DFT results

compound, case, method, remark, result
low-cristobalite SiO2(101) with surface Si–CH3 species at an areal density of 4.9 nm⁻², "F atom (bonded to C of the surface) of reacted F2 (split into CH3F (with CH3 from the slab, with no bond to the surface) and F (on Si)), coverage 0.61 per nm²", HSE06 ΔSCF on r²SCAN+rVV10 geometries, not checked against measurements; other products may be lower, core-level F 1s binding-energy shift (relative to F bonded to F in gaseous F2) -5.33 eV
clean α-Al2O3(0001) slab, "F atom (bonded to Si; one of 2 alike) of intact adsorbed SiF4, coverage 0.73 per nm²", r²SCAN ΔSCF on r²SCAN+rVV10 geometries, "not checked against measurements; partly dissociated, with a bond stretched by over 18%; a bond of the surface opens", core-level F 1s binding-energy shift (relative to F bonded to Si in gaseous SiF4) -2.33 eV; initial-state part of the F 1s shift (relative to F bonded to Si in gaseous SiF4) -1.13 eV; final-state (screening) part of the F 1s shift (relative to F bonded to Si in gaseous SiF4) -1.20 eV